Crystal	Case	Theory	TS bond length of the new P-Al bond [Å]	TS bond length of the new H-N bond [Å]	TS bond length of the scissile P-H bond [Å]	Saddle-point imaginary-mode frequency (lower bound) [cm^-1]
clean (10-10) surface of AlN	reaction PH3(g) → PH2* + H* (dissociative adsorption; PH2 goes to the Al atom and H to the N atom) at two top atoms that face each other across a trough (bare Al and bare N), 1.23 nm² surface cell	r²SCAN+rVV10	2.44	1.67	1.52	549